harmonic transition-state theory on RPBE//rev-vdW-DF2 gives the reaction MoH2Cp2* → MoH2(Cp)* + (Cp)* on Mo(110) precovered with 11.4 NH per nm² (1.75 nm² cell) (remark: may be too fast, as any rise to the separated fragments isn't counted) a log10 of the reaction probability per collision from the gas (300 °C, if the layer doesn't block it) of -31.1. harmonic transition-state theory on optB88-vdW//rev-vdW-DF2 predicts that the reaction Rh(CH2CHCHCH2)(Cp)* → Rh(CH2CHCHCH)(Cp)* + H* on Rh(111) precovered with 7.6 CO per nm² (1.57 nm² cell) (remark: the same calculation in rev-vdW-DF2 missed its lab check on clean surfaces' barriers; only an estimate, as no saddle converged; may be too fast, as any rise to the separated fragments isn't counted) has a log10 of the reaction probability per collision from the gas (300 °C, if the layer doesn't block it) of 0.0. harmonic transition-state theory on rev-vdW-DF2 predicts that the reaction Ir(acac)(CO)2* → Ir(CH3C(O)CC(CH3)O)(CO)2* + H* on Ir(211) precovered with 7.7 O per nm² (1.82 nm² cell, acac: acetylacetonate) (remark: this method missed its lab check on clean surfaces' barriers; may be too fast, as any rise to the separated fragments isn't counted) has a log10 of the reaction probability per collision from the gas (300 °C, if the layer doesn't block it) of -3.2. harmonic transition-state theory on r²SCAN+rVV10//rev-vdW-DF2 gives RuOF₄* → RuF₄* + O* on Ru(0001) already carrying 11.8 × 10¹⁴ Si adatoms/cm² (1.02 nm² cell) (remark: the same calculation in rev-vdW-DF2 missed its lab check on clean surfaces' barriers; the layer has a lower arrangement that the search missed; the surface itself rearranges; no saddle was found on the path; may be too fast, as any rise to the separated fragments isn't counted; further bonds break past the saddle) a log10 of the reaction probability per collision from the gas (300 °C) of 0.0. harmonic transition-state theory on rev-vdW-DF2 gives Al(C₂H₅)₃(a) → Al(C₂H₅)₂(a) + C₂H₅(a) on Al-terminated RuAl(100) with 7.4 adsorbed CO per nm² (1.07 nm² cell) (remark: this method missed its lab check on clean surfaces' barriers; the barrier may be too high, as the path starts above the reactants' lowest state; the surface itself rearranges; the layer rearranges into a higher form than its reference, and a lower one may exist; any barrier to entering the layer is left out; an earlier saddle may be higher; may be too fast, as any rise to the separated fragments isn't counted) a log10 of the reaction probability per collision from the gas (300 °C, if the layer doesn't block it) of -2.8.